First-principles data

Crystal  System  Functional  Remark  Quadrupole coupling C_Q of ¹⁷O [MHz]
amorphous InGaZnO4 of low density (5.24 g/cm³)  O atom (bonded to 2 Ga and 1 Zn; 3.48 Å from the defect) at interstitial H (charge +1; as a hydroxyl; nearest metals Ga at 2.4 Å, Zn at 2.5 Å, Ga at 2.7 Å, Ga at 3.4 Å and Zn at 3.5 Å)  LAK on r2SCAN geometries  such values missed their lab check; a learned potential made the glass  5.25